With DFT (PBEsol), we obtain for Ga6N5P (space group P3m1) an average DOS within approximately ±0.4 eV of the Fermi level of 0.059 states/eV per atom.

With DFT (PBEsol), we obtain for HfVN2 (space group P4/mmm) (magnetic moments reversed on every other (110) plane) an average DOS within approximately ±0.4 eV of the Fermi level of 0.663 states/eV per atom, a highest spin moment of any atom of 1.018 μB and a ΔE with respect to the FM-initialized state of -22.27 meV per V atom.

Calculations on MnP-type PtGe (space group Pnma) with LAK yield an average DOS within approximately ±0.4 eV of the Fermi level of 0.235 states/eV per atom.

Calculations on V3CrO8 (space group Cmmm) (ε_biax = +0.5% in the (001) plane) with DFT (PBEsol) yield an average DOS within approximately ±0.4 eV of the Fermi level of 0.462 states/eV per atom, a near-EF spin polarization of 63.65 %, a highest spin moment of any atom of 2.001 μB, an E_strained − E_unstrained of 0.578 meV atom⁻¹ and a direction-averaged in-plane stress σip (positive for tension) of 2.007 GPa.

Calculations on Pd3P (space group Pnma) (+1.6% uniaxial strain along [010], other dimensions held) with r2SCAN meta-GGA yield an average DOS within approximately ±0.4 eV of the Fermi level of 0.364 states/eV per atom, an E_strained − E_unstrained of 2.431 meV atom⁻¹ and a uniaxial stress (+ tensile, − compressive) of 3.271 GPa.

With DFT (PBE), we obtain for CoNiO2 (space group P2/m) (ε_biax = +0.8% in the (100) plane) (remark: doubtful) an average DOS within approximately ±0.4 eV of the Fermi level of 0.842 states/eV per atom.

With DFT (PBEsol), we obtain for Fe2In (space group Cmmm) (remark: not the ground state) an average DOS within approximately ±0.4 eV of the Fermi level of 0.886 states/eV per atom and a highest spin moment of any atom of 2.226 μB.

Calculations on Cd2PbO4 (space group Pbam) with DFT (PBEsol) yield an average DOS within approximately ±0.4 eV of the Fermi level of 0.034 states/eV per atom.

Calculations on mu-Nb7Co6 (uniaxial [0001] strain of -1%) with DFT (PBE) yield an average DOS within approximately ±0.4 eV of the Fermi level of 1.037 states/eV per atom.

With r2SCAN meta-GGA, we obtain for Li2ZnO4 (space group I41/amd) an average DOS within approximately ±0.4 eV of the Fermi level of 1.192 states/eV per atom.

With DFT (PBE), we obtain for ordered Zr0.25Ti0.75S2 (space group C222) an average DOS within approximately ±0.4 eV of the Fermi level of 0.209 states/eV per atom.

Calculations on Hf5ZrN6 (space group P-6m2) with rev-vdW-DF2 yield an average DOS within approximately ±0.4 eV of the Fermi level of 0.252 states/eV per atom.

Calculations on Pt3B (space group Pnma) with r2SCAN meta-GGA yield an average DOS within approximately ±0.4 eV of the Fermi level of 0.457 states/eV per atom.

With DFT (PBE), we obtain for Ta2Nb3TiC6 (space group Pm) an average DOS within approximately ±0.4 eV of the Fermi level of 0.343 states/eV per atom.

Calculations on MoSi7C8 (space group R3m) (at 2 GPa) with r2SCAN+rVV10 yield an average DOS within approximately ±0.4 eV of the Fermi level of 0.131 states/eV per atom.

With LDA+U, we obtain for TiMo2TaTe8 (space group Pmm2) an average DOS within approximately ±0.4 eV of the Fermi level of 0.535 states/eV per atom.

With DFT (PBEsol), we obtain for Fe2PtNi9 (space group P4/mmm) (+2% biaxial strain in the (001) plane) an average DOS within approximately ±0.4 eV of the Fermi level of 1.043 states/eV per atom, a near-EF spin polarization of -54.20 %, a highest spin moment of any atom of 2.848 μB, an E_strained − E_unstrained of 6.789 meV atom⁻¹ and a direction-averaged in-plane stress σip (positive for tension) of 4.972 GPa.

Calculations on delta-MoN (space group P63mc) (ε_biax = +2% in the (0001) plane) with TPSS yield an average DOS within approximately ±0.4 eV of the Fermi level of 0.379 states/eV per atom.

Calculations on TiTa2NbO8 (space group Immm) (uniaxial [100] strain of +3%) with DFT (PBEsol) yield an average DOS within approximately ±0.4 eV of the Fermi level of 0.592 states/eV per atom, an E_strained − E_unstrained of 6.306 meV atom⁻¹ and a uniaxial stress (+ tensile, − compressive) of 6.049 GPa.

With PBE+D3(BJ), we obtain for LiTa2O5 (space group Pmmn) an average DOS within approximately ±0.4 eV of the Fermi level of 0.127 states/eV per atom.

With DFT (PBEsol), we obtain for RbAu4Tl6 (space group P-6m2) (remark: doubtful) an average DOS within approximately ±0.4 eV of the Fermi level of 0.359 states/eV per atom.

Calculations on LiAgB2C2 (space group Imm2) with DFT (PBE) (remark: doubtful) yield an average DOS within approximately ±0.4 eV of the Fermi level of 0.065 states/eV per atom.

With SCAN, we obtain for Ti4CoNi3Si4 (space group Pm) ((001) in-plane biaxial strain of +2%, no out-of-plane cell relaxation) an average DOS within approximately ±0.4 eV of the Fermi level of 0.606 states/eV per atom.

Calculations on VMo3Te2S6 (space group Pm) with r2SCAN meta-GGA yield an average DOS within approximately ±0.4 eV of the Fermi level of 0.345 states/eV per atom.